Computed values

According to SCAN+rVV10, a tetragonal Au1 Mo1 Zr2(110) slab [P4/mmm] (4.8 Å film) has a work function of 4.05 eV.
At the HSE06 level, a hexagonal Mo3 Rb1 Se3(10-10) slab [P63/m] (8.0 Å film) (remark: doubtful) shows a work function of 3.07 eV.
According to mBEEF, the (0001) surface of Ca2Pd6Si [R-3m] (15.1 Å film) has a work function of 4.46 eV.
At the r2SCAN level, the (100) surface of V4Pd [Fmmm] (10.7 Å film) shows a work function of 3.93 eV.
According to WC, a monoclinic Ag8 Cu1(001) slab [C2/m] (10.7 Å film) has a work function of 4.18 eV.
At the r2SCAN level, a hexagonal ordered Nb2BSn0.5Ge0.5(11-20) slab [P-6m2] (4.9 Å film) shows a work function of 3.91 eV.
According to LDA, the (100) surface of Sc2In3 [P4/m] (10.6 Å film) has a work function of 4.01 eV.
At the HSE06 level, a monoclinic C4 Ta1 V5(100) slab [C2/m] (6.1 Å film) shows a work function of 4.32 eV.